DFT results

DFT (r2SCAN) predicts that a dilute Cu solute in L12 Ni3Pt [Pm-3m] (remark: it replaces Ni) has an enthalpy of dissolution per solute atom at saturation of 0.14 eV and a relaxation volume ΔV_rel of 1.1 Å³ per solute atom.

DFT (r2SCAN) predicts that an isolated Cr solute atom in δ-dinickel silicide (remark: it replaces Ni) has an enthalpy of dissolution per solute atom at saturation of 0.57 eV, a relaxation volume ΔV_rel of 4.4 Å³ per solute atom and a solute magnetic moment of 2.7 μB.

r2SCAN+rVV10 gives an isolated Mn solute atom in BaAs₃ [No. 12] (remark: it replaces As) an enthalpy of dissolution per solute atom at saturation of 1.48 eV, a relaxation volume ΔV_rel of 3.5 Å³ per solute atom and a solute magnetic moment of 4.1 μB.

DFT (r2SCAN) predicts that an isolated Rh solute atom in WC-type tungsten mononitride (remark: it replaces W) has an enthalpy of dissolution per solute atom at saturation of 0.23 eV and a relaxation volume ΔV_rel of 1.9 Å³ per solute atom.

DFT (r2SCAN) predicts that an isolated Mn solute atom in BaAu₂ [No. 191] (remark: it replaces Au) has an enthalpy of dissolution per solute atom at saturation of 0.53 eV, a relaxation volume ΔV_rel of -2.1 Å³ per solute atom and a solute magnetic moment of 4.3 μB.

r2SCAN+rVV10 gives a dilute Al solute in In2SbAs [P-4m2] (remark: it replaces In) an enthalpy of dissolution per solute atom at saturation of 0.30 eV and a relaxation volume ΔV_rel of -12.4 Å³ per solute atom.

DFT (r2SCAN) gives an isolated Zr solute atom in Mn₆Ge₂B [No. 189] (remark: it replaces Mn) an enthalpy of dissolution per solute atom at saturation of 0.91 eV, a relaxation volume ΔV_rel of 6.5 Å³ per solute atom and a solute magnetic moment of -0.4 μB.

DFT (r2SCAN) gives a dilute Si solute in NbAs [I41md] (remark: it replaces As) an enthalpy of dissolution per solute atom at saturation of 0.74 eV and a relaxation volume ΔV_rel of -1.0 Å³ per solute atom.